DFT results

Calculations on Ga substituting for C in Cs2PdC2 in P-3m1 (1 in 12) with PBE (remark: doubtful) yield a calculated gap between the highest occupied and lowest unoccupied levels of 0.088 eV.
Calculations on the (110) surface of Cd2ZnTe3 in Cmc21 (4.4 Å film) with PBEsol yield a mean nearest-neighbour distance of 2.631 Å, a slab thickness d between the centres of the outermost atoms of 3.519 Å and a shortest interatomic distance of 2.563 Å.
With PBEsol, we obtain for a neutral vacant arsenic site in Ga2AlP2As in P3m1 (supercell size: 24 atoms, reference: pure elements) (remark: doubtful) a formation energy of 3.51 eV.
Calculations on a neutral vacant titanium site in TiGeO4 in Cmmm (supercell size: 24 atoms, reference: pure elements) with LDA (remark: doubtful: it includes the strain energy of another functional's geometry) yield a formation energy of 15.61 eV.
Calculations on neutral interstitial tantalum in Ba2LaTaO6 in Pm (30-atom simulation cell) with PBEsol yield a total spin moment m_s of the cell of 1 Bohr magnetons and a largest on-site spin moment of 0.186 Bohr magnetons.
With PBEsol, we obtain for the (100) surface of K4IrO4 in I4/m (7.8 Å film) a surface energy per unit area of 0.53 J m⁻².
Calculations on GaAlN2(11-20) in P3m1 (film thickness 9.5 Å) with r2SCAN yield a surface energy per unit area of 2.21 J m⁻².
Calculations on a freestanding sheet of CdI2-type NiO2 (layer count 4) with LDA (remark: doubtful) yield a harmonic mean of the directional hole effective masses of 3.123 m_e.
Calculations on pyrite-type OsS2(001) (film thickness 11.3 Å) with HSE06 yield an E_vac − E_VBM of 5.54 eV.
When Mg (P63/mmc) is measured, the mean surface energy is 0.79 J/m². Calculations on Mg(11-20) in R-3m (film thickness 9.6 Å) with LDA yield a surface energy per unit area of 0.94 J m⁻².
With PBE, we obtain for a freestanding sheet of HfVS4 in P2/c (layer count 2) a DOS within ~0.2 eV of E_F of 0.386 states/eV per atom, a spin polarization near E_F of 96.17 % and a largest on-site spin moment of 1.277 Bohr magnetons.
With PBE, we obtain for Ru2IrCo(100) in I4/mmm (film thickness 7.4 Å) a workfunction of 5.07 eV.
With vdW-DF-C09, we obtain for a neutral C vacancy in Ti2C in Fd-3m (24-atom cell, C-rich) (remark: doubtful: it includes the strain energy of another functional's geometry) a formation energy of 3.26 eV.
With r2SCAN, we obtain for a neutral vacant germanium site (site 2 of 2) in SiGe5N8 in I-4 (28-atom simulation cell) a total spin moment m_s of the cell of 4 Bohr magnetons.
Calculations on MoReS4 in Pmma with PBE+D3(BJ) yield a cell length a of 12.05 Å, a cell parameter along the b axis of 3.108 Å, a c lattice constant of 5.440 Å, a volumetric mass density of 6.692 g/cm^3, a mean nearest-neighbour distance of 2.386 Å and a mean interlayer distance of 6.024 Å.
Calculations on CuAgBr2(11-20) in R3m (film thickness 6.1 Å) with PBEsol yield an E_vac − E_CBM of 4.09 eV.